rhombohedral SnBiSbTe4 [No. 160], neutral vacant Te site (next to 3 Bi and 3 Sn), 28-atom cell by rev-vdW-DF2 → average nearest-neighbor outward relaxation at the defect site -0.138 angstrom, largest displacement of a host atom 0.216 angstrom